Computed values

compound & symmetry & case & theory & remark & result \\
\hline
wurtzite ZnO & P63mc & N on O's site, net spin 2 μB at charge +3 and 1 μB at charge +2 & HISS & one charge is never the lowest (negative U) & mass-weighted lattice relaxation ΔQ between the +3 and +2 charge states 3.69 amu^½ Å; max. atomic displacement, +3/+2 0.23 Å \\
a-InGaZnO4 & - & In atom (bonded to 6 O; 2.63 Å from the defect) at interstitial H (charge -1; as a hydroxyl; nearest metals Zn at 2.4 Å, Zn at 2.5 Å, Zn at 2.6 Å, In at 2.6 Å and Ga at 2.8 Å) & r²SCAN & such values missed their lab check, which had only other elements; a learned potential made the glass; it may ionize in a larger cell; metals trap two of the electrons, and in HSE06 such forms are almost never as stable as charge +1 & ¹¹⁵In quadrupolar coupling constant C_Q 187 MHz; η (EFG) 0.47 \\
Co native oxide surface model: wurtzite CoO(0001), 5.7 OH/nm², all bridging & - & reaction RuCp2 → Ru(C5H5)* + C5H5* (RuCp2 = bis(cyclopentadienyl)ruthenium), 1.40 nm² cell & HSE06-D3(BJ)//r2SCAN+rVV10 & r2SCAN+rVV10 missed its lab check on barriers; a lower path may exist; the saddle covers only part of the step & ΔE‡ (from the adsorbed state) 2.45 eV; apparent activation energy relative to the separated reactants 1.68 eV \\
CH3N* → CH3* + N* on the Si-terminated (10-11) surface of hexagonal MoSi2 & - & - & r2SCAN+rVV10//rev-vdW-DF2 & the same calculation in rev-vdW-DF2 missed its lab check & Ea from the adsorbed reactant 2.32 eV \\
BCl3 on clean Ni(111) & - & coverage 1.20 per nm², intact & r2SCAN+rVV10 & at best metastable, as a reacted form is lower in r2SCAN+rVV10 & minimum Cl-Ni distance between adsorbate Cl and surface Ni 2.33 Å; minimum B-Ni distance between adsorbate B and surface Ni 2.17 Å; largest change in B-Cl bond length on adsorption 0.156 Å \\
an O vacancy in amorphous Ga-Zn oxide (Ga:Zn = 1:1) & - & mean over sites & HSE & a learned potential made the glass; probably too shallow; leaves out levels buried in the valence band, so may be too shallow & filled KS defect level vs. CBM, q = 0 -2.17 eV \\
pseudomorphic Ru on bare ZrN(100) & - & 2 monolayers & r2SCAN+rVV10 & a stack has a lower form in a 2×2 cell & electronic work function (EWF) 4.58 eV; min. distance, first deposited layer to substrate nitrogen atoms 2.09 Å; first-layer Bader charge per atom -0.15 e; magnitude of the topmost atomic layer's Hirshfeld magnetic moment per atom (spin only) 1.50 μB; d-band center of the top layer relative to the Fermi level -1.38 eV \\
polar o-ZrO2 co-doped on the cation sublattice with Gd (12.5%) and Ta (12.5%) & - & stress-free, one quasi-random Zr24Gd4Ta4O64 cell & HSE & not checked against measurements; 4f levels left out & theoretical E_gap (counting any defect levels) 5.25 eV \\
rhombohedral YOF & R-3m & Si on F's site & G₀W₀@r2SCAN + r2SCAN relaxation energies & the host's gap may be too narrow; not converged with the cell's size; not checked against measurements & (0/-) acceptor level above the valence band 5.53 eV \\
NiAl & Pm-3m & step along [1-10] on the (110) surface, unreconstructed, one layer high, from the vicinal (5 5 -1) surface with terraces 14.3 Å wide, second lowest-energy edge termination in PBEsol at midway chemical potentials, whose least coordinated atom is Ni with 7 neighbours, with 0.5 fewer Al atoms per period than the crystal and its terraces would have & GGA-PBEsol & such dipoles came out smaller than the few measured ones & electric dipole moment of one repeat length of step (positive for work function change ΔΦ < 0) 0.127 D \\
Cl-terminated Si(100)-(2×1) (initially one Cl per dimer atom) with 0.8 Cl atoms per nm² replaced by F & - & recoil ejection of F from the surface, kick along the outward normal to the F atom, which has 1 F-Si bond to the surface and lies 0.44 Å below the highest atom, 1.18 nm² cell at 0 K & r2SCAN molecular dynamics & this method missed its lab check on differences between elements' cohesive energies & minimum recoil kinetic energy needed to escape the surface 6.74 eV; threshold recoil energy normalized to the frozen-atom removal energy 1.17 \\
gaseous MoOCl3 & - & - & PBE0-D3(BJ) & - & R(Mo-O), central atom-ligand 1.642 Å; R(Mo-Cl), central atom-ligand 2.248 Å; intrinsic atomic orbital (IAO) charge of the central Mo atom 1.36 e; q_Bader(Mo), central atom 2.18 e \\
adlayer of iPr-amd on Si-terminated NiSi2(111) & - & 1.54 nm² cell, iPr-amd: N,N'-diisopropylacetamidinate & rev-vdW-DF2 & - & work function Φ at 2.6 nm⁻² 4.53 eV; mean net charge per adsorbate from Bader analysis, coverage 2.6 per nm² -0.76 e \\
molybdenum & Im-3m & in tension along [100], other stresses relaxed & GGA-PBEsol & - & true stress σ at a tensile strain of 1% 4.03 GPa; true stress σ at a tensile strain of 2.5% 9.65 GPa; true stress σ at a tensile strain of 5% 17.7 GPa; true stress σ at a tensile strain of 7.5% 24.0 GPa; true stress σ at a tensile strain of 10% 28.4 GPa; true stress σ at a tensile strain of 11.2% 29.6 GPa \\
clean TiN(100) & - & reaction Ru(EtCp)(dmpd) → Ru(EtCp)* + dmpd* (Ru(EtCp)(dmpd) = (2,4-dimethylpentadienyl)(ethylcyclopentadienyl)ruthenium) at a full inhibitor layer of ethanol (bound by EtOH → C2H5O* + ½ H2; 6.7 per nm²), less one molecule per cell,, 1.78 nm² cell, gas at 10 Pa & transition-state theory on optB88-vdW//r2SCAN+rVV10 & not checked against measurements; from a constrained structure, not a true saddle; with estimated vibrations & base-10 logarithm of the unimolecular rate constant from the adsorbed state in s⁻¹ at 250 °C -49.0 \\
wurtzite AlN with 8.33% Ga and 8.33% Lu on the cation sublattice & - & stress-free, one quasi-random Al40Ga4Lu4N48 cell & r²SCAN & the same calculation in r2SCAN+rVV10 missed its lab check & kt2 (electromechanical coupling) 7.0 % \\